DFT results

Within r²SCAN, Ru replacing Sn in rutile tin(IV) oxide (remark: this charge state isn't settled) is found to have a Bader charge of the Ru atom in charge state +2 of 2.30 e.

The Ru interstitial in ferroelectric lithium metatantalate was studied in r²SCAN, where its Bader charge of the Ru atom in charge state +6 equals 2.19 e, its Bader charge of the Ru atom in charge state +5 equals 2.05 e, its Bader charge of the Ru atom in charge state +4 equals 1.77 e, its Bader charge of the Ru atom in charge state +3 equals 1.44 e, its Bader charge of the Ru atom in charge state +2 equals 1.11 e and its Bader charge of the Ru atom in charge state 0 equals 0.49 e.

Within r²SCAN, Ru on In's site in InAl7N8 (Cm) (an ordered alloy) is found to have a Bader charge of the Ru atom in charge state +3 of 1.62 e, a Bader charge of the Ru atom in charge state +2 of 1.44 e, a Bader charge of the Ru atom in charge state +1 of 1.23 e, a Bader charge of the Ru atom in charge state 0 of 1.00 e and a Bader charge of the Ru atom in charge state -2 of 0.31 e.

Within r2SCAN+rVV10, Ru replacing Ga in gallium(III) antimonide-I is found to have a Bader charge of the Ru atom in charge state +1 of -0.25 e, a Bader charge of the Ru atom in charge state 0 of -0.29 e and a Bader charge of the Ru atom in charge state -1 of -0.38 e.

Within r2SCAN+rVV10, interstitial Ru in alpha-GeSe (Pnma) is found to have a Bader charge of the Ru atom in charge state +2 of 0.03 e, a Bader charge of the Ru atom in charge state 0 of -0.13 e, a Bader charge of the Ru atom in charge state -1 of -0.11 e and a Bader charge of the Ru atom in charge state -2 of -0.19 e.

Ru replacing Hf in hafnium(IV) silicate (I4<sub>1</sub>/amd) was studied in r²SCAN (remark: this charge state isn't settled), where its Bader charge of the Ru atom in charge state 0 equals 2.06 e and its Bader charge of the Ru atom in charge state -2 equals 1.22 e.

Within r²SCAN, the Ru interstitial in alpha-aluminium trifluoride (R-3c) is found to have a Bader charge of the Ru atom in charge state +2 of 1.27 e, a Bader charge of the Ru atom in charge state +1 of 0.85 e, a Bader charge of the Ru atom in charge state 0 of 0.02 e, a Bader charge of the Ru atom in charge state -1 of -0.56 e and a Bader charge of the Ru atom in charge state -2 of -1.21 e.

Within r2SCAN+rVV10, the added Ru atom (originally bonded to 3 Ru) carrying 5 CO on Ru(0001) carrying one adatom (surface unit cell of 1.57 nm²) (remark: a state may be metastable; its electronic state is in doubt) is found to have a Bader charge q of the ruthenium atom of 0.75 e, a total Bader charge of the ligands of -1.94 e, a Ru atom outward displacement of 0.57 Å, a shortest Ru-surface bond distance, d<sub>min</sub> of 2.74 Å and a number of remaining Ru–surface bonds of 2.

Ru on Y's site in YAG (Y3Al5O12) (Ia-3d) was studied in r²SCAN (remark: this charge state isn't settled), where its Bader charge of the Ru atom in charge state +3 equals 2.13 e, its Bader charge of the Ru atom in charge state +1 equals 1.74 e and its Bader charge of the Ru atom in charge state 0 equals 1.50 e.

Within r²SCAN, Ru replacing Nb in B-diniobium pentoxide (C2/c) is found to have a Bader charge of the Ru atom in charge state -3 of 1.57 e.

Within r2SCAN+rVV10, Ru replacing Cd in wurtzite cadmium monosulfide (P6<sub>3</sub>mc) is found to have a Bader charge of the Ru atom in charge state +2 of 0.86 e, a Bader charge of the Ru atom in charge state +1 of 0.80 e and a Bader charge of the Ru atom in charge state -1 of 0.53 e.

Within r²SCAN, Ru replacing Ba in tetragonal barium metatitanate (P4mm) (remark: the perfect host is probably unstable at 0 K) is found to have a Bader charge of the Ru atom in charge state +6 of 2.14 e, a Bader charge of the Ru atom in charge state +4 of 2.12 e, a Bader charge of the Ru atom in charge state +2 of 1.78 e, a Bader charge of the Ru atom in charge state +1 of 1.46 e, a Bader charge of the Ru atom in charge state 0 of 1.14 e and a Bader charge of the Ru atom in charge state -1 of 0.81 e.

Within r²SCAN, the Ru interstitial in wurtzite gallium mononitride (P6<sub>3</sub>mc) is found to have a Bader charge of the Ru atom in charge state +3 of 0.91 e, a Bader charge of the Ru atom in charge state +2 of 0.64 e and a Bader charge of the Ru atom in charge state -1 of -0.21 e.

The Ru interstitial in B-ditantalum pentoxide was studied in r²SCAN, where its Bader charge of the Ru atom in charge state +6 equals 2.25 e, its Bader charge of the Ru atom in charge state +5 equals 2.13 e, its Bader charge of the Ru atom in charge state +4 equals 1.85 e, its Bader charge of the Ru atom in charge state +3 equals 1.54 e, its Bader charge of the Ru atom in charge state +2 equals 1.22 e and its Bader charge of the Ru atom in charge state 0 equals 0.68 e.

Within r²SCAN, interstitial Ru in monoclinic HfO2 (P21/c) is found to have a Bader charge of the Ru atom in charge state -2 of -0.40 e.

Within r²SCAN, the Ru interstitial in tetragonal lead(II) titanate (P4mm) is found to have a Bader charge of the Ru atom in charge state +4 of 1.56 e, a Bader charge of the Ru atom in charge state +1 of 0.67 e and a Bader charge of the Ru atom in charge state 0 of 0.46 e.